Calculated properties

compound & space group & functional & remark & formation energy from the elements [eV atom⁻¹] & observed \\
\hline
gallium(II) sulfide & R-3m & rev-vdW-DF2 & - & -0.73 & GaS (P63/mmc): formation enthalpy = -194.1 kJ/mol (298 K) \\
ScAgCuIn & F-43m & HSE06 & - & -0.35 & - \\
Ca2AlNbO6 & I4/m & HSE06 & - & -3.14 & - \\
Li2ZrI6 & R-3 & r2SCAN+D3(BJ) & - & -1.48 & - \\
Ti3IrRh2 & P4/mmm & PET-OMat-S (machine-learned potential) & - & -0.78 & - \\
bismuth scandate & R3c & WC & - & -2.43 & - \\
Ti2PtAl3 & Cmmm & PET-OMat-S (machine-learned potential) & - & -0.66 & - \\
Ni3PdO4 & Fmmm & PBEsol & - & -0.82 & - \\
OsSi2 & P4/mmm & r²SCAN & - & -0.21 & OsSi2 (Cmce): formation enthalpy = -24.6 kcal/mol (298 K) \\
TaGe & I41md & PBEsol & - & -0.07 & - \\
HfAgZn & P-6m2 & MS0 & - & -0.18 & - \\
Hf2BC & Amm2 & N12 & - & -0.61 & - \\
Mg2Si2PSb3 & C2 & r²SCAN & - & -0.20 & - \\
TiTaN2 & Pmmn & HSE06 & doubtful: it includes the strain energy of another functional's geometry & -1.47 & - \\
Mg2SiTe4 & I-42m & PET-MAD-S 1.6 (machine-learned potential) & - & -0.63 & - \\
KRb4CuO2Se & P4/mmm & MACE-MPA-0 (machine-learned potential) & - & -1.11 & - \\
HPbSeBr & C2/m & SCAN & doubtful: it includes the strain energy of another functional's geometry & -0.55 & - \\
Sc4In2AlN7 & R3m & PET-MAD-S 1.6+D3(BJ) (machine-learned potential) & - & -1.50 & - \\
Ta3TiRh4 & I4/mmm & MS1 & - & -0.58 & - \\
HgGa4P4S & R3m & PET-OMAD-S (machine-learned potential) & - & -0.37 & - \\
Mg3AgCu2 & P4/mmm & r²SCAN & - & -0.10 & - \\
MnFe2In3 & Cmmm & PBEsol & - & 0.25 & - \\
Nb3C2 & C2/m & optB86b-vdW & doubtful: it includes the strain energy of another functional's geometry & -0.64 & - \\
MgZrRuAg & P4mm & PET-OMat-S (machine-learned potential) & - & -0.27 & - \\